Computed values

| Crystal | Symmetry | Case | Functional | Remark | Highest-frequency Γ mode without LO–TO splitting [cm^-1] |
|---|---|---|---|---|---|
| MoBr6 | P-31m | at 1.5 GPa | r2SCAN+D3(BJ) | without LO-TO splitting | 240 |